Computed values

- Fe5CoPd2Pt2 (space group Pmm2): r2SCAN+rVV10 (remark: doubtful: it includes the strain energy of another functional's geometry) ΔH_mix relative to Fe5CoPt4 (Pmmm) and Fe5CoPd4 (Pmmm) -4.030 meV per atom
- LaAl3O6 (space group C2/c), lanthanum-site hafnium, 1 in 4: r2SCAN+D3(BJ) (remark: doubtful: differences from other cells or methods may come from unequal k-meshes, smearings or other settings) largest on-site spin moment 0.380 μ_B
- (10-11) Mo3N2 surface (space group R-3c), 4.2 Å film: r2SCAN meta-GGA calculated electronic band gap 0.00 eV
- (010) Ag2CuAl4 surface (space group Imm2), 9.6 Å film: DFT (PBEsol) (remark: doubtful: the cell's symmetry or starting geometry may have kept it from a lower structure) surface formation energy 1.17 J m-2
- InGa4AlSb6 (space group Cm), neutral Ga-on-Sb antisite (site 3 of 4), 36-atom cell, from the pure elements: rev-vdW-DF2 (remark: doubtful: it includes the strain energy of another functional's geometry) E_f 0.83 eV
- Mn2Pt5Zn, thin film exposing the (100) face, about 8 Å thick ({110} on the underlying cubic axes): DFT (PBEsol) electron work function 4.74 eV
- ZrTiGeSi3 (space group C2221), neutral Zr-on-Ge antisite, 36-atom cell: r2SCAN meta-GGA avg. 1NN radial relaxation around the defect (+ outward, − inward) 0.021 Å, maximum change in position of a host atom 0.156 Å
- SnGe3Te4 (space group Amm2): rVV10 (remark: doubtful: it relaxed to a cell whose proportions differ from the given one's by over 8%) V/N 30.6 Å³/atom
- Hf4GeSi (space group I422), neutral hafnium-site vacancy, 24-atom cell: DFT (PBEsol) electronic DOS in a window of about ±0.4 eV centered on the Fermi energy 0.691 states/eV per atom
- Hg2SiS4 (space group I-42m): r2SCAN meta-GGA ΔH_f -0.45 eV per atom
- TiMo2TaS8 (space group P-6m2), neutral sulfur antisite on the molybdenum site, 36-atom cell, from the pure elements: HSE06 hybrid DFT (remark: doubtful: it includes the strain energy of another functional's geometry) E_f 6.10 eV
- Sc3Pt4In (space group R-3m), (10-10) surface, 5.3 Å film: HSE12s electronic DOS in a window of about ±0.2 eV centered on the Fermi energy 0.425 states/eV per atom